DFT results

When Y2MnNi2Ge5 (space group Ibam, no. 72) is calculated with DFT (LDA), the twist of the spin spiral, by the generalised Bloch theorem is 0 ° per nm.

We ran PBEsol+DMFT at 600 K with a fixed double counting, paramagnetic on Ni8Pt (space group P-3m1, no. 164) (double counting: fixed, bands: pbesol, kelvin: 600) and found that its paramagnet's gap by DMFT is 0.0 eV, its mass enhancement by DMFT is 2.12, its electronic heat capacity coefficient γ by DMFT, per formula unit is 170.7 mJ/(mol K²), its paramagnet's largest lasting local moment along one axis by DMFT is 0.36 μB and its largest instantaneous local moment along one axis by DMFT is 1.05 μB.

We ran derived from DFT (r2SCAN) on Cs12GaGe4NbS18 (space group Cm, no. 8) (start: r²SCAN) and found that its band gap of the r2SCAN run from which G0W0 starts is 0.94 eV.

When Ba2GdRuO6 (space group Fm-3m, no. 225) is calculated with DFT-r2SCAN, the density is 7.02 g/cm³ and the cohesive energy is 5.85 eV/atom.

We ran r2SCAN+U on Cs2Ni3F8 (space group C2/m, no. 12) and found that its bulk modulus is 47 GPa.

When chalcopyrite ZnSiN2 is calculated with DFT-HSE06, the calculated band gap is 4.6 eV.

When Ti2Ni3Bi3 (space group P3112, no. 151) is calculated with r2SCAN+rVV10, the formation energy is -0.3 eV/atom.

We ran r2SCAN+rVV10 on Mg2CoSe3 (space group Imm2, no. 44) and found that its largest atomic moment is 2.22 μB, its magnetisation is 0.00 T and its lead of parallel spins over the best other order is -195 meV per magnetic atom.

We ran DFT-r2SCAN on MnAlGe2 (space group Cmcm) and found that its formation energy is 0.1 eV/atom.

We ran derived from diffusion Monte Carlo on cohesion (with LDA's fixed nodes) and from the RPA on formation and cohesion (on r2SCAN's orbitals) on AlSi2C2N (space group P63mc) and found that its shortfall of the RPA's cohesive energy is 0.35 eV per atom.

We ran DFT-r2SCAN on ZrRu2O5 (space group Pmn21, no. 31) and found that its largest atomic moment is 1.01 μB, its magnetisation is 0.05 T and its size of the spin polarisation at Fermi level is 11 %.

When ZrNb2Fe4Si (space group R3m) (double counting: fixed, bands: pbesol, kelvin: 600) is calculated with PBEsol+DMFT at 600 K with a fixed double counting, the magnetic ions' share of the states at the poorer edge of the gap by DMFT, taken as 0 if there is no gap or a wide band sets it is 0.00 %.